DFT results

Formula & Space group & Theory & Result \\
\hline
Pt$_3$V$_4$O$_{13}$ & R3m, #160 & r2SCAN & magnetization M 0.03 Bohr magnetons per atom \\
Ba$_2$LaCu$_2$BiO$_7$ & Pmm2, #25 & MACE-MPA-0 (machine-learned potential) & bulk modulus B$_0$ 94 GPa \\